{"formula": "lanthanum gold oxide (LaAuO2)", "sg": "R-3m, No. 166", "xc": "r²SCAN", "theoretical minimum direct band gap [eV]": 2.96}
{"formula": "sodium tantalum nitride (NaTaN2)", "sg": "P2/c, No. 13", "xc": "HSE06", "theoretical minimum direct band gap [eV]": 2.57}